Computed values

pristine Cu(111), inhibitor layer of pentanenitrile (bound by BuCN → C5H8N* + ½ H2), slab cell with a surface area of 1.48 nm² / RPBE//r2SCAN+rVV10 (remark: r2SCAN+rVV10 missed its lab check on layers' densities and losses; the full layer is unfavourable at 200 °C and 100 Pa; this layer may not form) / coverage-dependent reaction energy per added molecule (5.4 to 6.1 molecules per nm²): 1.45 eV / coverage-dependent reaction energy per added molecule (6.1 to 6.7 molecules per nm²): 4.33 eV